crystal  case  method  ZPE [eV]  lowest harmonic frequency [cm⁻¹]  harmonic wavenumber of the highest-frequency mode [cm⁻¹]
gaseous IrH(CO)3⁻  doublet, anion of: tricarbonylhydridoiridium  ωB97X-D3(BJ)  0.847  47  2091
gaseous IrH(PF3)  name: hydrido(trifluorophosphine)iridium  ωB97X-D3(BJ)  0.507  166  2430